Calculated properties

Within DFT-PBEsol, CsAgF2 [R-3m] is found to have a formation energy of -1.75 eV per atom.

Bi1 Ca2 Sb2 [Immm, #71] (+1.2% biaxial strain parallel to (100)) was studied in DFT-r2SCAN, where its volume equals 30.9 Å³ per atom.

InGa3Ge4O14 [R-3m] was studied in DFT-PBEsol (remark: doubtful: the cell and its end members may not have kept one structure), where its energy of mixing from In2Ge2O7 and Ga2Ge2O7 in the Fd-3m structure equals -1.925 meV/atom.

Within HSE06+D3(BJ), Ga3 S1 Se5 Tl3 [Cm, #8] is found to have a computed smallest direct gap of 0.718 eV.

Within DFT-HSE06, As2 Ta1 [P6422, #181] is found to have an elastic constant C33 of 187.6 GPa, an elastic constant C44 of 30.80 GPa, a Poisson's ratio (Hill average) of 0.352, a longitudinal speed of sound in a polycrystal of 4.586 km/s, a transverse speed of sound in a polycrystal of 2.190 km/s and an elastic Debye temperature of 288.0 K.

MgSn2 [C2/c] was studied in DFT-r2SCAN, where its computed band gap equals 0.00 eV.

Within DFT-PBEsol, Si3C [Pmn21] (-0.5% biaxial strain in the (100) plane) is found to have a longest distance from Si to its first shell of neighbours of 1.958 Å and a strain normal to the (100) plane of 0.476 %.

Within DFT-r2SCAN, As1 Bi2 Ga2 In1 [I-4m2, #119] is found to have a density of states within about 0.2 eV of the Fermi level of 0.063 states/eV per atom.

Within SevenNet-l3i5+D3(BJ) (machine-learned potential), Bi2 Mg1 Te4 [R-3m, #166] is found to have a shear modulus (Hill average) of 18.51 GPa, a Young's modulus (Hill average) of 47.59 GPa, an elastic constant C11 of 66.58 GPa, an elastic constant C12 of 24.02 GPa, an elastic constant C13 of 27.23 GPa and an elastic constant C33 of 46.67 GPa.

CsICl6 [R-3m] was studied in r²SCAN+D3(BJ)-ATM (remark: without LO-TO splitting), where its highest zone-center phonon equals 288 cm⁻¹.

Within DFT-r2SCAN, Hf2GaN [P63/mmc] (+1.5% uniaxial strain along [1-100], other dimensions held) (remark: doubtful) is found to have a density of states within about 0.2 eV of the Fermi level of 0.292 states/eV per atom.

Within DFT-PBEsol, Ca2Pd3 [Immm] is found to have a phonon-limited resistivity at 300 K of 9.9 μΩ cm.

Within DFT-PBEsol, Ca3Zn2Ga [P4/mmm] (-0.5% biaxial strain in the (100) plane) is found to have a lowest optical phonon at the zone centre (negative if imaginary) of 86.37 cm⁻¹.

Within SG4, YCoSn2 [Cmcm] is found to have a density of states within about 0.2 eV of the Fermi level of 0.516 states/eV per atom.

Within DFT-PBEsol, RuSbAs [P21/c] (remark: without LO-TO splitting) is found to have a highest zone-center phonon of 293 cm⁻¹.

Ba4 Ca1 S5 [R-3m, #166] was studied in DFT-r2SCAN, where its formation energy equals -2.42 eV per atom.

Within PBEsol+SOC, BaCrNiAs2 [I-4m2] is found to have a magnetic moment of 0.40 μB per atom.

Al1 Ge1 Mn2 [I4mm, #107] (uniaxially strained by +2% along [110]) was studied in DFT-HSE06, where its lowest optical phonon at the zone centre (negative if imaginary) equals 111.5 cm⁻¹.

Within PBEsol+SOC, Ca2 La4 N1 O1 Pb2 [I4/mmm, #139] is found to have a density of states within about 0.2 eV of the Fermi level of 0.690 states/eV per atom.

Within MVS, Al1 In1 Mg1 Se4 [I-4, #82] (+0.5% biaxial strain parallel to (110)) is found to have a computed smallest direct gap of 3.159 eV.

Mg2 O3 Zn1 [P4/nmm, #129] was studied in DFT-r2SCAN, where its volume equals 9.4 Å³ per atom.

SrYAuSTe2 [Cmcm] was studied in DFT-PBEsol (remark: doubtful), where its static dielectric constant equals 20.2.

Within DFT-HSE06, Ba1 Lu2 Se4 [Fd-3m, #227] is found to have a computed band gap of 3.14 eV.

Ca1 In1 S1 Y2 [P4/mmm, #123] (at the lattice parameters of CaLa2InS) was studied in DFT-r2SCAN, where its computed band gap equals 0.00 eV.